the transition state of the gas-phase silylation Ni(tmeda)Cl2 + SiH2Cl2 → Ni(SiHCl2)(tmeda)Cl + HCl, triplet path; tmeda: tetramethylethylenediamine
functional: ωB97X-V
length of the forming H–Cl bond: 1.41 angstrom
Mayer bond order of the forming H-Cl bond: 0.64

the reactant complex of the gas-phase protolysis RhCl3 + CH3CH(CH3)OH → Rh(CH3CH(CH3)O)Cl2 + HCl, singlet
functional: ωB97X-D3(BJ)
H-Cl internuclear distance for the bond formed in going from reactants to products: 2.53 angstrom
Mayer bond order (MBO) of the H–Cl bond created during the reaction: 0.04

TS for the gas-phase reaction of WCl₅ with SiH₃OH to give W(OSiH₃)Cl₄ and HCl, doublet path; second reactant: a molecular model of a lone silanol, in its smallest model; surface modeled: silica
functional: ωB97X-D3(BJ)
length of the forming H–Cl bond: 1.48 angstrom
Mayer bond order of the forming H-Cl bond: 0.61

reactant-side complex (gas-phase protolysis, WCl₅ + H₂O₂ → W(OOH)Cl₄ + HCl), doublet
functional: ωB97X-D3(BJ)
H-Cl internuclear distance for the bond formed in going from reactants to products: 2.23 angstrom
Mayer bond order (MBO) of the H–Cl bond created during the reaction: 0.09

SnHCl + H₂ → SnH₂ + HCl protolysis transition state in the gas phase, singlet path
functional: ωB97X-D3(BJ)
length of the forming H–Cl bond: 1.45 angstrom
Mayer bond order of the forming H-Cl bond: 0.59

the reactant complex of the gas-phase protolysis Ti(CH3)(NH2)Cl2 + NH3 → Ti(CH3)(NH2)2Cl + HCl, singlet
functional: ωB97X-D3(BJ)
H-Cl internuclear distance for the bond formed in going from reactants to products: 2.93 angstrom
Mayer bond order (MBO) of the H–Cl bond created during the reaction: 0.00